Calculated properties

B2 NiMn, under uniaxial strain of +0.8% in the [110] direction / r2SCAN / density of states within about 0.2 eV of the Fermi level 0.528 states/eV per atom / mean Fermi velocity 4.183 10⁵ m/s / spin polarisation near the Fermi level -39.13 % / largest spin moment on one atom 3.881 μB / energy relative to the unstrained cell 0.536 meV/atom / uniaxial stress, positive in tension 1.756 GPa